Simulation summary

We ran transition-state theory on ωB97M-V//r2SCAN+rVV10 on the reaction Si-H* + InMe3 → Si-InMe2* + CH4 (ligand exchange on a hydrogen-ended surface) on Si(100)-(2×1), with one H on each dimer atom (1.18 nm² cell) (remark: not checked against measurements) and found that its log10 of the rate constant in s⁻¹ from the adsorbed state at 300 °C is 0.4 and its log10 of the rate constant in s⁻¹ from the adsorbed state at 400 °C is 2.2.
When the reaction O-H* + Si2Cl6 → O-Si(SiCl3)Cl2* + HCl (first ligand exchange; SiCl3 = trichlorosilyl) on hydroxylated monoclinic HfO₂(1̄11) with 2.3 terminal and 2.3 bridging OH/nm² (1.31 nm² simulation cell) is calculated with transition-state theory on ωB97M-V//r2SCAN+rVV10 (remark: r2SCAN+rVV10 missed its lab check on barriers; a higher saddle may lie on the way; the saddle may be that of another motion), the log₁₀ of the first-order rate constant for crossing the barrier from an intermediate, in s⁻¹, at 100 °C is 2.9, the log₁₀ of the first-order rate constant for crossing the barrier from an intermediate, in s⁻¹, at 200 °C is 5.1, the log₁₀ of the first-order rate constant for crossing the barrier from an intermediate, in s⁻¹, at 300 °C is 6.6 and the log₁₀ of the first-order rate constant for crossing the barrier from an intermediate, in s⁻¹, at 400 °C is 7.6.
We ran transition-state theory on r2SCAN+rVV10 on the reaction CH3* + H* → CH2* + H2(g) (elimination from an adsorbed fragment; the group's H leaves with the other site's H, and its C atom bonds to that site) at two neighbouring top atoms (Si-CH3 and Si-H) on otherwise H-covered 4H-SiC(0001) (0.98 nm² cell) (remark: not checked against measurements) and found that its lg(k/s⁻¹) for passage through the transition state at 1100 °C is -0.5, its lg(k/s⁻¹) for passage through the transition state at 1350 °C is 1.7 and its lg(k/s⁻¹) for passage through the transition state at 1600 °C is 3.2.
When the reaction N-H* + N-SiH(NMe2)2* → (N)2SiH(NMe2)* + HNMe2 (later ligand exchange; following N-H* + SiH(NMe2)3 → N-SiH(NMe2)2* + HNMe2; the grafted Si is bonded to one NH of the surface) on β-Si3N4(0001) with 6.0 NH2 and 6.0 NH per nm² (1.50 nm² cell) is calculated with transition-state theory on HSE06-D3(BJ)//r2SCAN+rVV10 (remark: r2SCAN+rVV10 missed its lab check on barriers; a lower path may exist; may be largely strain), the log10[k(100 °C)/s⁻¹] is -21.0, the log10[k(200 °C)/s⁻¹] is -14.0, the log10[k(300 °C)/s⁻¹] is -9.5 and the log10[k(400 °C)/s⁻¹] is -6.3.